According to DFT (r2SCAN), CaZnPtGe₂ (space group I-4m2, #119) has a DOS near EF (about ±0.2 eV) of 0.314 states/eV per atom.
According to r2SCAN+SOC, the (11-20) ordered W₀.₇₅Mo₀.₂₅C surface (space group P-6m2, #187) (4.3 Å film) has a DOS near EF (about ±0.2 eV) of 0.631 states/eV per atom.
At the hybrid DFT (HSE06) level, a slab cut parallel to the (10-10) plane of Hf₃RhPd₂Al₃ (about 12 Å thick (on the ordered crystal's own axes)) shows a DOS near EF (about ±0.2 eV) of 0.525 states/eV per atom.
At the BEEF-vdW level, MgRuRhSi (space group F-43m, #216) shows a DOS near EF (about ±0.2 eV) of 0.292 states/eV per atom and an average Fermi velocity of 7.752 10⁵ m/s.